Within r²SCAN+rVV10, FeVTe3 (space group P2_1/m) is found to have a field gradient Vzz (Fe) of -6.83 ×10²¹ V/m², a field gradient's asymmetry (Fe) of 0.20, a field gradient Vzz (V) of 3.48 ×10²¹ V/m², a field gradient's asymmetry (V) of 0.59, a quadrupole coupling size (V) of 4.38 MHz and a highest NQR line (V) of 0.904 MHz.